DFT results

orthorhombic MoTa [No. 65], Nb atom occupying a Mo lattice site, 6.25% Nb doping | PBEsol | lattice parameter a 3.204 Å | unit-cell edge length b 4.615 Å | lattice constant c 4.448 Å | average distance from the dopant site to its 8 nearest neighbors 2.800 Å | relative change in volume per atom 0.480 %
rhombohedral MoTiNa$_{2}$O$_{6}$ [No. 146], Bi atom occupying a Ti lattice site, substitution level 1/4 | PBEsol | lattice parameter a 5.444 Å | lattice constant c 13.52 Å | average distance from the dopant site to its 3 nearest neighbors 2.161 Å | relative change in volume per atom 3.291 %
BiSbTe3 [P2/m] | PBE+D3(BJ) | lattice parameter a 7.509 Å | unit-cell edge length b 4.326 Å | lattice constant c 10.37 Å | calculated density 7.252 g/cm³ | average nearest-neighbor distance 3.052 Å | conventional unit-cell parameter β 104.0 deg
rhombohedral Ge$_{2}$Si$_{3}$ [No. 160] | PBE | lattice parameter a 3.950 Å | lattice constant c 48.35 Å